DFT results

With PBEsol, we obtain for ordered CsCl0.6Br0.4 (space group Cmmm) a compression modulus of 17 GPa.
With MACE-MPA-0 (machine-learned potential), we obtain for NiCoRu2 (space group P3m1) a compression modulus of 229 GPa.
Calculations on HgCdSSe (space group P3m1) with RPBE yield a compression modulus of 41 GPa.
With PBE, we obtain for MgHg3S2Te2 (space group P3m1) a compression modulus of 40 GPa.
Calculations on ordered AlAs0.25Sb0.75 (space group P3m1) with PBE yield a compression modulus of 52 GPa.
Calculations on Cd4Hg2SSe5 (space group P3m1) with Stillinger-Weber (force field) yield a compression modulus of 55 GPa.
Calculations on Ti3SrBa2O9 (space group Cmmm) with rigid-ion Morse (force field) yield a compression modulus of 164 GPa.
Calculations on Ge2BiSbTe5 (space group P1) (P1 order with 67% unlike pairs) with PET-MAD-S 1.6 (machine-learned potential) yield a compression modulus of 25 GPa.